DFT results

At the r2SCAN+rVV10//rev-vdW-DF2 level, H₂(a) → 2 H(a) over Ru(0001) predosed with O to 11.8 atoms/nm² (1.02 nm² cell) (remark: not checked against measurements; a stray imaginary mode, so a lower structure may lie near) shows a ΔE_rxn (species adsorbed separately) of -0.42 eV.
According to optB88-vdW//rev-vdW-DF2, splitting of chemisorbed Cu(C₂H₅) into adsorbed Cu(C₂H₄) and a hydrogen adatom on Al-terminated θ-CuAl₂(001) (remark: this method puts whole depositions too far uphill) has a ΔE_rxn (species adsorbed separately) of 0.23 eV.
According to r2SCAN+rVV10//rev-vdW-DF2, the reaction Mo(N(CH3)2)(NH3)* → Mo(NH3)* + N(CH3)2* on Mo/N-terminated β-Mo2N(001) (remark: this method puts whole depositions too far uphill) has a ΔE_rxn (species adsorbed separately) of 0.53 eV.
At the RPBE//r2SCAN+rVV10 level, the reaction WF6 → WF5* + F* on clean molybdenum (110) surface (1.12 nm² cell) (remark: not checked against measurements) shows a reaction energy from the separated reactants to the adsorbed products of -0.98 eV.
According to rev-vdW-DF2, the decomposition of chemisorbed or physisorbed SiFI₃ to surface-bound SiFI₂ and I on Ni/Si-terminated NiSi(111) (remark: not checked against measurements) has a ΔE_rxn (species adsorbed separately) of -1.80 eV.
According to optB88-vdW//r2SCAN+rVV10, the reaction N-H* + MoCl5 → N-MoCl4* + HCl at a full inhibitor layer of trichloro(propyl)silane (bound by Si(nPr)Cl3 + H* → SiC3H7Cl2* + HCl; 2.6 per nm²), less one molecule per cell, on a-Si₃N₄ with 4.3 NH₂/nm² and 4.3 NH/nm² (1.16 nm² cell) (remark: not checked against measurements; its edge-sharing tetrahedra may be unusually reactive; one patch of a glass that a learned potential made; the separated products may be too high; the slab has a lower form) has an overall reaction energy, separated reactants to separated products of 0.00 eV.
At the RPBE//rev-vdW-DF2 level, splitting of AlH(CH₃)₂* into AlH(CH₃)* + CH₃* on the mixed aluminum/iridium-terminated IrAl(110) surface (remark: this method puts whole depositions too far uphill; a bond is so stretched that an adsorbate may be little more than its pieces) shows a ΔE_rxn (species adsorbed separately) of -0.32 eV.
According to r2SCAN on r2SCAN+rVV10 geometries, the reaction In-O + H2O → In-OH + H-O of one molecule with one In-O bond in In₂O₃ in non-crystalline form (at one 2.23 Å bond picked as typical, with the attacked In bonded to 6 O, and the leaving O to 4 In at angles of 101°, 103° and 114° to the bond) (remark: the same calculation in r2SCAN+rVV10 missed its lab check on reaction energies; a learned potential made the glass; other bonds change too; the search is unsure in glasses with a metal; includes a lasting rearrangement of the glass) has an overall reaction energy from the free gas molecule and guest-free glass to the product (negative if downhill) of 0.69 eV.